First-principles data

According to PBE0-D3(BJ)/SMD//B3LYP-D4, Ga(OH)2(H2O)–AsH2 + H3O⁺(aq) (Ga–As acid hydrolysis, GaAs cluster model) (1 further explicit water, etchant at 1 mol/L, hydrolysis) (remark: this method missed its lab check; the metal has fewer neighbors than in many solids, so may react far more easily than its film; the metal may hold too few waters; with so few waters the separated reactants lie too high, so the etchant seems too reactive; ωB97M-V's barriers on metals are below measured ones) has a Δ‡G at 25 °C (greatest increase from the reactants or any preceding local minimum) of 61.7 kJ/mol and a log10 k (Eyring, per bond, k in s⁻¹, 25 °C, 1 M etchant) of 2.0. According to LC-ωPBE-D3(BJ)/SMD//B3LYP-D4, Si-Si bond oxidation by peracetic acid in water (Si cluster model Si(SiH3)2F-SiH3) (3 additional explicit water molecules, 1 M etchant, stepwise oxidation) (remark: this method missed its lab check) has a ΔG of the reactant complex vs. separated reactants (25 °C) of 24.5 kJ/mol, a free energy of the adduct intermediate relative to the isolated reactants at 25 °C of 46.8 kJ/mol, a Gibbs free energy of TS2 (Si–O bond formation, Si–Si and O–O bond cleavage, 2 H transfers) relative to the separated reactants at 25 °C of 97.7 kJ/mol and a ΔG of the product complex vs. separated reactants (25 °C) of -492.3 kJ/mol. At the r2SCAN+rVV10//rev-vdW-DF2 level, CN adsorbed on C-precovered Rh(111) with 4.0 C atoms per nm² (simulation cell of 1.01 nm² in the surface plane) (remark: the same calculation in rev-vdW-DF2 missed its lab check on clean surfaces; the layer rearranges into a higher form than its reference, and a lower one may exist; the slab's lower magnetic state isn't used) shows a ΔE_f (vs. CH4(g), NH3(g), H2(g)) of 2.78 eV and a shift in adsorption energy vs. the clean surface (positive if weaker) of 0.46 eV. According to r2SCAN-D4//ωB97X-D3(BJ), the gas-phase dissociative ionization e⁻ + Mo(iPr)Cl5 → Mo(iPr)Cl4 + Cl⁺ + 2 e⁻ (remark: not checked against measurements) has a 0 K thermochemical threshold energy of 14.76 eV. At the DFT (r2SCAN) level, LiNbO3 (lithium metaniobate) [R3c, rhombohedral] (LiNbO3-type, uniaxial strain perpendicular to (0001), lateral lattice parameters fixed) shows a ΔV/V_0 at 1.2% tensile strain of 1.2 %, a ΔV/V_0 at 3% tensile strain of 3.0 %, a ΔV/V_0 at 6% tensile strain of 6.0 % and a ΔV/V_0 at 9% tensile strain of 9.0 %. At the DFT (r2SCAN) level, Nb at the Σ5 (210)[001] symmetric tilt grain boundary in bcc Mo (one solute atom per 0.89 nm²) (remark: this method missed its lab check) shows an E_seg at the most favorable segregation site, relative to a substitutional site in bulk Mo (negative if bound) of -0.23 eV. At the PBEsol ΔSCF on HSE06 geometries level, an O atom (bonded to 1 Ga at 1.85 Å, 1 Zn at 2.04 Å and 1 In at 2.05 Å; 2.5 Å from the defect's centre; 2.7 Å into the amorphous InGa3Zn2O8 from the interface) at an O vacancy (charge +2; 4.1 Å into the amorphous InGa3Zn2O8 from the interface) in a stack of amorphous HfO2 on amorphous InGa3Zn2O8 (remark: atoms' shifts narrowly missed their lab check; one small model of the interface; includes a wider rearrangement of the stack; atoms move off their sites) shows a ΔE_B(O 1s) relative to the same atom in the defect-free system of 0.94 eV, an O 1s ΔBE, initial-state part (with defect minus without, same atom) of 1.16 eV and a core-hole screening contribution to the O 1s shift with respect to the same atom in the absence of the defect of -0.22 eV. At the rev-vdW-DF2//r2SCAN+rVV10 level, the removal of one surface atom as AlCl(g) on Al(100) slab, initially bare, with Cl surface coverage of 9.4 atoms per square nanometre (lateral cell area of 1.27 nm²) (remark: not checked against measurements; a rebuilt layer, which a real surface needn't reach; an upper bound) shows a lowest-energy removal cost among the sites examined, any ligands taken off the surface of 2.05 eV.